DFT results

Calculations on a (101)-oriented surface of CuGa2Te4 (No. 121) (5.2 Å film) with r2SCAN+D4+SOC yield a computed energy gap of 0.00 eV.

With HSE06 hybrid DFT, we obtain for Re substituting for Si (4-fold site) in BaSi4O9 (P-6c2) (1 in 8) a lattice parameter along the a axis of 6.479 Å, a c-axis length of 9.532 Å, a ⟨d⟩ from the doped site to its 4 NNs of 1.915 Å and a change in cell volume per atom of 2.722 %.

With r2SCAN+rVV10, we obtain for V_Ga^0 (site 2 of 5) in Sc3ZrGa12 (No. 123) (32-atom cell) (remark: doubtful) a DOS near EF (about ±0.4 eV) of 0.321 states/eV per atom.

With DFT (PBEsol), we obtain for Zn substituting for Co in a sheet of CoAlCl6 (1 in 4) (remark: doubtful) a substitutional energy of -0.29 eV.

With PBEsol+D3(BJ), we obtain for SiSbTe2S (No. 1) (remark: doubtful: it includes the strain energy of another functional's geometry) a mixing enthalpy with respect to R-3 SiSbTe3 and R-3 SiSbS3 of 15.88 meV per atom.

Calculations on S_N in Co3N (tricobalt nitride) (No. 182) (1 in 6) with HSEsol yield a total spin moment ms of the cell of 35.07 μB and a maximum site-projected spin moment of 2.077 μB.

With optB88-vdW, we obtain for a (110)-oriented surface of Cu2HgSnS4 (No. 31) (10.1 Å film) a surface energy σ of 0.39 J m-2.

Calculations on a (11-20)-oriented surface of wurtzite manganese(II) telluride (8.9 Å film) with HSE06 hybrid DFT (remark: not the ground state) yield a maximum site-projected spin moment of 4.557 μB.

Calculations on a neutral C vacancy (next to 1 Hf, 3 W and 2 Zr) in HfZrW2C4 (C2/m) (32-atom cell, from the pure elements) with DFT (PBEsol) (remark: doubtful: it relaxed to a cell whose proportions differ from the given one's by over 8%) yield a formation energy E_f of 0.29 eV.

Calculations on As substituting for P (site 2 of 4) in SrP3 (C2/m) (1 in 24) with DD-RSH-CAM yield a computed largest gap near EF of 0.927 eV and a computed energy gap between occupied and unoccupied states of 0.927 eV.

Calculations on Li_i^0 in Pb7S2Se2Te3 (No. 12) (42-atom cell) with r2SCAN meta-GGA (remark: doubtful) yield a total spin moment ms of the cell of 0.367 μB and a maximum site-projected spin moment of 0.024 μB.

With DFT (PBEsol), we obtain for a (110)-cut slab of Ti3WRu2 (about 9 Å thick) a DOS near EF (about ±0.2 eV) of 1.038 states/eV per atom.

Calculations on Pd_i^0 in PbPdF4 (No. 140) (24-atom cell) with HSE06 hybrid DFT yield a displacement d_max of the most displaced host atom of 0.199 Å.

Calculations on the (010) surface of Ga (Cmcm) (4.0 Å film) with HSE06 hybrid DFT yield a workfunction of 4.45 eV. As measured, Ga (Cmce) has a work function of 4.12 eV (photoelectric).

Calculations on TlInCuCl2Br2 (No. 63) with DFT (PBEsol) yield a DOS near EF (about ±0.4 eV) of 0.427 states/eV per atom.

With MACE-MPA-0 (machine-learned potential), we obtain for O_i^0 in Ti3PtSe6 (No. 148) (30-atom cell, from the pure elements) a formation energy E_f of -1.81 eV.

Calculations on a (001)-oriented surface of ReO3-type calcium zirconium hexafluoride (4.3 Å film) with r2SCAN meta-GGA yield a valence band maximum below the vacuum level of 9.28 eV.

With HSEsol, we obtain for TaVMoC2 (R3m) a DOS near EF (about ±0.4 eV) of 0.478 states/eV per atom.

Calculations on a (100)-oriented surface of RuAsSe (No. 14) (11.2 Å film) with MVS yield a CBM depth below vacuum of 4.95 eV.

With HISS, we obtain for the (110) surface of chalcopyrite CuBSe2 (I-42d) (5.6 Å film) a CBM depth below vacuum of 4.09 eV.

With r2SCAN-L, we obtain for ZrV2Ga4 (No. 139) a volume per atom of 15.3 Å³ per atom.

Calculations on Cd substituting for Sn in 2H-SnS2 (P-3m1) (1 in 9) with rVV10 yield a substitutional energy of 1.58 eV.

Calculations on a (101)-oriented surface of U2Cu4As5 (No. 139) (3.9 Å film) with PBEsol+SOC (remark: doubtful) yield a workfunction of 4.71 eV.

With HSE06 hybrid DFT, we obtain for a (110)-cut slab of Sc4RhGa3 (about 9 Å thick, with Al for the outermost Ga) a computed energy gap of 0.00 eV.